Calculated properties

amorphous InGaZnO4 (cooled at 270 K/ps), O atom (bonded to 3 In and 1 Ga at 1.89 to 2.27 Å), defect-free, quenched sample 5 / r2SCAN with semicore states (remark: such values missed their lab check; a learned potential made the glass; the sign means little, as η is near 1) / C_Q(¹⁷O): 1.99 MHz
MoOI2* → MoI2* + O* on Mo(110) / harmonic transition-state theory on optB88-vdW//rev-vdW-DF2 (remark: the same calculation in rev-vdW-DF2 missed its lab check on barriers; a bond is so stretched that an adsorbate may be little more than its pieces; the saddle has no imaginary mode on a rigid slab) / base-10 logarithm of the per-site reverse rate constant in s⁻¹ at 300 °C and unit coverages: 6.3
interstitial H in amorphous In-Ga-Zn oxide (In:Ga:Zn = 2:1:3), 162-atom sample no. 3 / HISS + transition-state theory with r2SCAN prefactors (remark: a learned potential made the glass; the activation energy is too high, to judge by measurements) / log10 of the defect diffusivity in cm²/s, charge +1, 100 °C: -20.0 / log10 of the defect diffusivity in cm²/s, charge +1, 200 °C: -16.1 / log10 of the defect diffusivity in cm²/s, charge +1, 300 °C: -13.5 / log10 of the defect diffusivity in cm²/s, charge +1, 400 °C: -11.6
single HCl molecule on pristine free-standing 2D SiO2 (hexagonal bilayer), permeation TS / HSE06-D3(BJ) on r2SCAN+rVV10 geometries / computed band gap at Γ for a periodic sheet of 84 atoms: 6.89 eV
m-hafnium(IV) oxide, Hf(i) center, q = +2 / r2SCAN meta-GGA (remark: such values missed their lab check) / O 1s BE shift vs. the defect-free crystal in the initial-state approximation (single atom 2.1 Å from the defect centre, 3rd highest in value of 3 environments at this distance): 0.62 eV / initial-state O 1s core-level shift (ΔBE) from pristine bulk for one atom in the shell 2.1 Å from the defect center, ranked 2nd of the shell's 3 site classes by decreasing value: 0.89 eV / O 1s EB(defective) − EB(pristine), initial state only, 2-atom average for the highest-valued of 3 kinds of site at 2.1 Å from the defect centre: 0.98 eV / initial-state chemical shift of the oxygen 1s binding energy for one atom 2.2 Å from the centre of the defect, referenced to the perfect lattice: 0.67 eV / initial-state chemical shift of the oxygen 1s binding energy for one atom 2.4 Å from the centre of the defect, referenced to the perfect lattice: 0.59 eV / initial-state chemical shift of the oxygen 1s binding energy for one atom 2.5 Å from the centre of the defect, referenced to the perfect lattice: 0.77 eV
gas-phase negative ion formation via e⁻ + SeI4 → SeI3 + I⁻ / CCSD(T)//ωB97X-D3(BJ) (remark: not checked against measurements) / minimum energy thermochemically required for the reaction at 0 K: -2.39 eV
wurtzite beryllium monoxide, Cl(i) diffusion, path: the lowest for long-range travel, charge -1 / r2SCAN meta-GGA (remark: a rival form or path lies close; not checked against measurements) / minimum eigenvalue of ΔPij = Pij(saddle) − ⟨Pij(ground state)⟩, averaged over orientations, P being the elastic dipole tensor (positive for expansion): -7.0 eV / middle principal value of the elastic dipole difference between the transition state and the orientational average of the ground state, positive for expansion: -3.3 eV / highest principal value of the activation elastic dipole tensor (saddle point minus orientation-averaged ground state, positive for expansion): 14.3 eV
ferroelectric o-phase (Pca21) Hf0.5Zr0.5O2 (001) layer between two grounded Rh (110) contacts, 8 cation planes thick, ordered alloy, fcc Rh strained to fit the film, abrupt single-domain model, polarization counted from cubic fluorite, polarized from bottom to top, with one O vacancy in the outermost layer at the bottom interface, one per 79 Å², neutral cell, planes counted from the interface that the polarization points away from / r2SCAN+rVV10 (remark: not checked against measurements) / average Bader charge of the cations in cation plane 7: 2.67 e / average Bader charge of the cations in cation plane 8: 2.44 e
ScAl7N8 [Cm], As on Al's site, an ordered alloy, on the 2a site with 4 N neighbours at a mean 1.91 Å / HSE06 hybrid DFT / shortest As–N separation, defect charge -4: 2.06 Å / off-center displacement of As (charge state -4): 0.94 Å
decomposition of surface-bound Al(CH3)3Cl to surface-bound Al(CH3)2Cl and CH3 on aluminum-terminated Al3Ta(110) / rev-vdW-DF2 (remark: this method puts whole depositions too far uphill) / reaction energy with each species adsorbed separately: -0.64 eV
NH2/NH-terminated amorphous Si3N4 (4.3 NH2/nm², 4.3 NH/nm²), reaction N-H* + MoO2Cl2 → N-MoO2Cl* + HCl at a full inhibitor layer of pinacolborane (bound by HBpin + H* → BC6H12O2* + H2; 1.7 per nm²), A = 1.16 nm², P = 10 Pa / transition-state theory on r2SCAN+rVV10 (remark: not checked against measurements; an unconfirmed saddle; its edge-sharing tetrahedra may be unusually reactive; one patch of a glass that a learned potential made; the slab has a lower form; with estimated vibrations) / Arrhenius activation energy at 400 °C, relative to the adsorbed state: 1.24 eV / log10 of the prefactor of the reaction from the adsorbed state in s⁻¹ at 400 °C: 13.2 / lg(k/s⁻¹) for the reaction starting from the adsorbed state, 400 °C: 3.9 / log10 of the reactive uptake coefficient at 400 °C: -7.8
carbon [No. 227], compressed along the [100] axis, cell otherwise free to relax / DFT (PBEsol) / compressive Cauchy stress at a compressive strain of 0.8%: 8.35 GPa / compressive Cauchy stress at a compressive strain of 2%: 21.0 GPa / compressive Cauchy stress at a compressive strain of 4%: 42.4 GPa / compressive Cauchy stress at a compressive strain of 6%: 63.9 GPa / compressive Cauchy stress at a compressive strain of 8%: 85.4 GPa / compressive Cauchy stress at a compressive strain of 10%: 106.8 GPa